Computed values

Within r²SCAN+rVV10, a surface Al atom (bonded to 6 Ru and 3 Al, and to F of the adsorbate; 0.1 Å above the adsorbate-free surface's top heavy atom) beside adsorbed atomic F on clean RuAl(110) (adsorbate coverage of 1.00 per nm²) is found to have a length of the shortest aluminum–ruthenium bond of 2.50 Å, an Al-Ru bond length (max) of 2.77 Å, a shortest Al–Al bond of 2.87 Å, a longest Al–Al bond of 2.98 Å and a surface–adsorbate Al–F bond length of 1.76 Å.